{"formula": "ZB GaAs", "case": "silicon dopant on a gallium site next to a missing arsenic atom (Si_Ga–v_As), lowest-energy structure taken separately for each charge", "xc": "HSE06", "remark": "the pair may not be bound", "defect level E(+2/0) − Ev, hydrostatic strain with ΔV/V₀ = -1.5% [eV]": 0.492, "defect level E(+2/0) − Ev, hydrostatic strain with ΔV/V₀ = +1.5% [eV]": 0.638, "thermodynamic transition level +2/0 above the valence band edge for -2% biaxial strain on (001), in the most stable defect orientation [eV]": 0.265, "thermodynamic transition level +2/0 above the valence band edge for +2% biaxial strain on (001), in the most stable defect orientation [eV]": 0.499, "ε(+2/0) − E_VBM for the lowest-energy orientation under [110] uniaxial stress at -1% strain [eV]": 0.421, "ε(+2/0) − E_VBM for the lowest-energy orientation under [110] uniaxial stress at +1% strain [eV]": 0.539}
{"formula": "C", "sg": "Fd-3m", "case": "Mg on C's site next to Si on C's site, in its lowest form at each charge", "xc": "HSE06", "defect level E(0/-1) − Ev, hydrostatic strain with ΔV/V₀ = -1.5% [eV]": 4.377, "defect level E(0/-1) − Ev, hydrostatic strain with ΔV/V₀ = +1.5% [eV]": 4.239, "thermodynamic transition level 0/-1 above the valence band edge for -2% biaxial strain on (001), in the most stable defect orientation [eV]": 4.210, "thermodynamic transition level 0/-1 above the valence band edge for +2% biaxial strain on (001), in the most stable defect orientation [eV]": 3.825, "ε(0/-1) − E_VBM for the lowest-energy orientation under [110] uniaxial stress at -1% strain [eV]": 4.330, "ε(0/-1) − E_VBM for the lowest-energy orientation under [110] uniaxial stress at +1% strain [eV]": 4.292}
{"formula": "m-HfO2", "case": "nitrogen dopant on an oxygen site next to a tin dopant on a hafnium site (N_O–Sn_Hf), lowest-energy structure taken separately for each charge", "xc": "HSE06", "remark": "the supercell may bias an open shell's anisotropy; its two charges lie on unlike sites or axes; not checked against measurements", "defect level E(+2/+1) − Ev, hydrostatic strain with ΔV/V₀ = -1.5% [eV]": 1.685, "defect level E(+2/+1) − Ev, hydrostatic strain with ΔV/V₀ = +1.5% [eV]": 1.700, "Fermi level above EV at which the stable charge state changes between +2 and +1, with -2% biaxial strain in the (001) plane [eV]": 1.682, "thermodynamic transition level ε(+2/+1) relative to the valence band maximum, uniaxial stress along [100] giving -1% strain [eV]": 1.702, "thermodynamic transition level ε(+2/+1) relative to the valence band maximum, uniaxial stress along [100] giving +1% strain [eV]": 1.672}
{"formula": "wurtzite GaN", "sg": "P63mc, no. 186", "case": "cadmium dopant on a gallium site next to a sulfur dopant on a nitrogen site (Cd_Ga–S_N), lowest-energy structure taken separately for each charge", "xc": "HSE06", "remark": "not checked against measurements", "defect level E(+1/0) − Ev, hydrostatic strain with ΔV/V₀ = -1.5% [eV]": 0.104, "defect level E(+1/0) − Ev, hydrostatic strain with ΔV/V₀ = +1.5% [eV]": 0.118, "Fermi level above EV at which the stable charge state changes between +1 and 0, with -2% biaxial strain in the (001) plane [eV]": 0.119, "ε(+1/0) − E_VBM for the lowest-energy orientation under [100] uniaxial stress at -1% strain [eV]": 0.091, "ε(+1/0) − E_VBM for the lowest-energy orientation under [100] uniaxial stress at +1% strain [eV]": 0.074}
{"formula": "zinc-blende ZnS", "case": "silver dopant on a zinc site next to a missing sulfur atom (Ag_Zn–v_S), lowest-energy structure taken separately for each charge", "xc": "HSE06", "remark": "not checked against measurements", "defect level E(+1/-1) − Ev, hydrostatic strain with ΔV/V₀ = -1.5% [eV]": 1.611, "defect level E(+1/-1) − Ev, hydrostatic strain with ΔV/V₀ = +1.5% [eV]": 1.928, "thermodynamic transition level +1/-1 above the valence band edge for -2% biaxial strain on (001), in the most stable defect orientation [eV]": 1.544, "thermodynamic transition level +1/-1 above the valence band edge for +2% biaxial strain on (001), in the most stable defect orientation [eV]": 1.852, "ε(+1/-1) − E_VBM for the lowest-energy orientation under [110] uniaxial stress at -1% strain [eV]": 1.692, "ε(+1/-1) − E_VBM for the lowest-energy orientation under [110] uniaxial stress at +1% strain [eV]": 1.796}
{"formula": "monoclinic ZrO2", "sg": "P21/c, no. 14", "case": "germanium dopant on a zirconium site next to a strontium dopant on a zirconium site (Ge_Zr–Sr_Zr), lowest-energy structure taken separately for each charge", "xc": "HSE06", "remark": "the pair may not be bound; its two charges lie on unlike sites or axes; not checked against measurements", "defect level E(-2/-4) − Ev, hydrostatic strain with ΔV/V₀ = -1.5% [eV]": 4.486, "defect level E(-2/-4) − Ev, hydrostatic strain with ΔV/V₀ = +1.5% [eV]": 4.217, "Fermi level above EV at which the stable charge state changes between -2 and -4, with -2% biaxial strain in the (001) plane [eV]": 4.749, "Fermi level above EV at which the stable charge state changes between -2 and -4, with +2% biaxial strain in the (001) plane [eV]": 3.971, "thermodynamic transition level ε(-2/-4) relative to the valence band maximum, uniaxial stress along [100] giving -1% strain [eV]": 4.415, "thermodynamic transition level ε(-2/-4) relative to the valence band maximum, uniaxial stress along [100] giving +1% strain [eV]": 4.274}
{"formula": "hafnon (HfSiO4)", "case": "nickel dopant on a hafnium site (Ni_Hf), lowest-energy structure taken separately for each charge", "xc": "HSE06", "remark": "the supercell may bias an open shell's anisotropy; not checked against measurements", "defect level E(-1/-2) − Ev, hydrostatic strain with ΔV/V₀ = -1.5% [eV]": 1.771, "defect level E(-1/-2) − Ev, hydrostatic strain with ΔV/V₀ = +1.5% [eV]": 1.519, "Fermi level above EV at which the stable charge state changes between -1 and -2, with -2% biaxial strain in the (001) plane [eV]": 1.812, "Fermi level above EV at which the stable charge state changes between -1 and -2, with +2% biaxial strain in the (001) plane [eV]": 1.512, "ε(-1/-2) − E_VBM for the lowest-energy orientation under [100] uniaxial stress at -1% strain [eV]": 1.699, "ε(-1/-2) − E_VBM for the lowest-energy orientation under [100] uniaxial stress at +1% strain [eV]": 1.621}
{"formula": "cubic Y2O3", "sg": "Ia-3, no. 206", "case": "hafnium dopant on an yttrium site next to a nitrogen dopant on an oxygen site (Hf_Y–N_O), lowest-energy structure taken separately for each charge", "xc": "HSE06", "remark": "the supercell may bias an open shell's anisotropy; unreliable, as a carrier is only weakly bound; its two charges lie on unlike sites or axes; not checked against measurements", "defect level E(0/-1) − Ev, hydrostatic strain with ΔV/V₀ = -1.5% [eV]": 5.512, "defect level E(0/-1) − Ev, hydrostatic strain with ΔV/V₀ = +1.5% [eV]": 5.415, "thermodynamic transition level 0/-1 above the valence band edge for -2% biaxial strain on (001), in the most stable defect orientation [eV]": 5.500, "thermodynamic transition level 0/-1 above the valence band edge for +2% biaxial strain on (001), in the most stable defect orientation [eV]": 5.360, "ε(0/-1) − E_VBM for the lowest-energy orientation under [110] uniaxial stress at -1% strain [eV]": 5.468, "ε(0/-1) − E_VBM for the lowest-energy orientation under [110] uniaxial stress at +1% strain [eV]": 5.455}
{"formula": "rhombohedral perovskite LaAlO3", "case": "calcium dopant on a lanthanum site next to a calcium dopant on a lanthanum site (Ca_La–Ca_La), lowest-energy structure taken separately for each charge", "xc": "HSE06", "remark": "rough, as the host's stress is far from linear; the supercell may bias an open shell's anisotropy; not checked against measurements", "defect level E(0/-1) − Ev, hydrostatic strain with ΔV/V₀ = -1.5% [eV]": 0.669, "defect level E(0/-1) − Ev, hydrostatic strain with ΔV/V₀ = +1.5% [eV]": 0.803, "Fermi level above EV at which the stable charge state changes between 0 and -1, with +2% biaxial strain in the (001) plane [eV]": 0.689, "ε(0/-1) − E_VBM for the lowest-energy orientation under [100] uniaxial stress at -1% strain [eV]": 0.690, "ε(0/-1) − E_VBM for the lowest-energy orientation under [100] uniaxial stress at +1% strain [eV]": 0.714}